First-principles data

Crystal, Theory, Remark, Result
TaIr₃(100) [Pm-3m]/MgO(100) [Fm-3m] interface, r2SCAN+rVV10, this method failed a lab check: work of separation, W_sep 1.17 J/m²
La₃Te₄/InAlAs₂(001) Schottky junction, r2SCAN with HSE06 band edges, this method failed its lab check, Schottky barrier height for electrons 0.42 eV; Schottky barrier height for holes 0.94 eV
"amorphous HfO₂ with a crystalline Ta₃YN₄ metal gate, with 7 O/nm² at the interface", r2SCAN with HSE06 band edges, a learned potential made the glass; doubtful, Schottky barrier height for holes 3.556 eV
Mo₂GaC(0001) [P6₃/mmc]/Cu₂GeSe₃(010) [Cc] interface, r2SCAN+rVV10, this method failed a lab check: work of separation, W_sep 3.06 J/m²
GeAsSe(001) [Pnna] covered by Al(100) [Fm-3m], r2SCAN+rVV10 with HSE06 band edges, this method failed a lab check: a barrier's change between two metals on one substrate, Schottky barrier height for electrons 1.10 eV; Schottky barrier height for holes 1.18 eV
W₅Si₃(100) [I4/mcm]/CdP₂(010) [Pna2₁] interface, r2SCAN+rVV10, -, shortest nearest-neighbour distance across the interface 2.44 Å; potential step due to the interface dipole 0.82 eV
"F-43m InP(100) on I-42d CdSnAs2(100), fit 3", r2SCAN+rVV10 with HSE06 band edges, not checked against measurements, band offset VBM(InP) − VBM(CdSnAs₂) -0.51 eV; band offset CBM(InP) − CBM(CdSnAs₂) 0.68 eV
In₀.₂₅Al₀.₃₁₂₅Ga₀.₄₃₇₅N/Ga₀.₅Al₀.₅N interface on a (0001) GaN substrate, HSE06 + spin-orbit coupling, this method failed a lab check: barrier for holes, band offset VBM(In₀.₂₅Al₀.₃₁₂₅Ga₀.₄₃₇₅N) − VBM(Al₀.₅Ga₀.₅N) 0.318 eV